Computed values

* α-alumina in R-3c, hafnium–nitrogen complex (Hf_Al–N_O), charge -1, spin 1/2, about C1 symmetry, nucleus: O with 3 Al at 1.79 to 1.99 Å and 1 Hf at 2.08 Å, 2.08 Å from the atom with the most spin: r2SCAN on HSE06 geometries (remark: in a test radical the isotropic part was over 25% off the all-electron value) isotropic part of the ¹⁷O hyperfine tensor -3.64 MHz, ¹⁷O anisotropic HFCC A_aniso (A∥ = A_iso + 2A_aniso) -5.70 MHz
* monoclinic hafnium oxide, niobium–fluorine complex (Nb_Hf–F_i), charge -1, spin 1/2, about C1 symmetry, nucleus: O with 1 Nb at 2.04 Å, 2 Hf at 2.09 to 2.15 Å and 1 F at 2.26 Å, 2.04 Å from the atom with the most spin: r2SCAN on HSE06 geometries (remark: in a test radical the isotropic part was over 25% off the all-electron value) isotropic part of the ¹⁷O hyperfine tensor -0.84 MHz, ¹⁷O anisotropic HFCC A_aniso (A∥ = A_iso + 2A_aniso) -4.46 MHz